First-principles data

## single Mo adatom on Cu(100) with 0.25 ML Al substituted into the top layer
r2SCAN+rVV10 results
remark: not checked against measurements; the added element's arrangement is assumed
hopping barrier along the easiest diffusion direction: 0.496 eV
exchange diffusion barrier with a surface atom: 0.486 eV

## lone Ge ad-atom on Ru(0001)
r2SCAN+rVV10 results
remark: this method missed its lab check on barriers
hopping barrier along the easiest diffusion direction: 0.257 eV